## PtBaS6 (space group #2), neutral vacancy on the S sublattice (V_S) (next to 1 S), 24-atom cell
GW (G₀W₀@PBE) results
calculated max. energy gap near E_F: 2.287 eV
calculated HOMO-LUMO energy gap ΔE_HL: 2.287 eV